When ordered InSe0.75S0.25 in R3m (at p = 0.5 GPa) is calculated with r2SCAN+D3(BJ), the a-axis lattice constant is 3.971 Å, the cell length c is 49.56 Å, the mass density is 5.359 g/cc, the nearest-neighbor distance averaged over all atoms is 2.608 Å, the minimum distance from S to its nearest neighbors is 2.544 Å and the largest S–ligand distance in the first coordination shell is 2.544 Å.